hybrid DFT (HSE06) run on Cs3SeO4H (P-43m), on the lattice of Cs3SO4H finished: calculated band-gap energy = 3.1 eV
DFT (LDA) run on AlPbO3 (P-31m) finished: atomic volume = 14 Å^3/atom